HSE03 run on Co2HfSi2 in I4/mmm, Ir substituting for Co, 1 in 10 finished: DOS near EF (about ±0.4 eV) = 0.314 states/eV per atom
r2SCAN+SOC run on Ti3Se5 in P-1, neutral Se vacancy (site 4 of 5), 32-atom cell finished: DOS near EF (about ±0.4 eV) = 0.710 states/eV per atom
HSE run on Y8PSe4S3 in #166, neutral Y vacancy (next to 3 S and 3 Se), simulation box of 32 atoms finished: DOS near EF (about ±0.4 eV) = 0.297 states/eV per atom
r²SCAN run on Al8Cu2Pt2Ca3Sr in #8 finished: DOS near EF (about ±0.4 eV) = 0.378 states/eV per atom, mixing enthalpy with respect to Amm2 Sr2PtCuAl4 and Amm2 Ca2PtCuAl4 = 7.320 meV atom⁻¹
LDA run on Ta4N5 in #87, Sb on the Ta site, 6.25% Sb-doped finished: DOS near EF (about ±0.4 eV) = 0.207 states/eV per atom
GGA-PBEsol run on AlFe in #221, Pt on the Fe site, 6.25% Pt-doped finished: DOS near EF (about ±0.4 eV) = 1.062 states/eV per atom, spin polarization P close to the Fermi level = -55.34 %, net spin magnetization integrated over the cell = 9.41 μB, maximum atom-resolved spin moment = 0.828 μB
r²SCAN run on WNbTa2S8 in #187, neutral S vacancy (site 3 of 4), simulation box of 36 atoms finished: DOS near EF (about ±0.4 eV) = 0.436 states/eV per atom
vdW-DF3-opt1 run on TiCu2 in P6/mmm finished: DOS near EF (about ±0.4 eV) = 0.695 states/eV per atom